Calculated properties

DFT (PBE) gives orthorhombic B4Co3Ni5 (space group Amm2) (at 6 GPa) a V/N of 9 Å3/atom.